r2SCAN+rVV10 predicts that the reaction HfCp2Cl2 → Hf(C5H5)Cl2* + C5H5* (HfCp2Cl2 = dichlorobis(cyclopentadienyl)hafnium) on bare TaN(100) (cubic, distorted) (simulation cell cross-section 1.54 nm²) (remark: a structure isn't fully relaxed; the ideal slab's distortion is peculiar to this cell; the saddle covers only part of the step) has a Bader charge of the reacting Ta atom at the transition state of 1.93 e, a Bader charge of the reacting N atom at the transition state of -1.69 e and a Bader charge of the reacting Hf atom at the transition state of 1.93 e.